First-principles data

compound & space group & case & functional & remark & highest optical phonon frequency at Γ [cm^-1] \\
\hline
indium (In) & P6/mmm & - & PBEsol & without LO-TO splitting & 106 \\
ordered Hg₀.₅Zn₀.₅Se & P3m1 & - & Stillinger-Weber (force field) & without LO-TO splitting & 317 \\
Hg2SeTe & R3m & - & PBE+D3 & without LO-TO splitting & 161 \\
purple plague (AuAl₂) & Fm3̄m & under uniaxial strain of -0.75% in the [001] direction & PET-OMat-S (machine-learned potential) & without LO-TO splitting & 238 \\